DFT results

Formula, Case, Functional, min. bond length (Y-F) [Å], Longest Y–F bond distance [Å], Y–OH distance [Å], d_min(Y–OH2) [Å], Length of the longest yttrium–water bond [Å]
YF₄(OH)(H₂O)₂²⁻ (aq), "spin singlet, pentagonal-bipyramidal coordination", B3LYP-D4/C-PCM with no outer waters, 2.160, 2.243, 2.243, 2.658, 2.731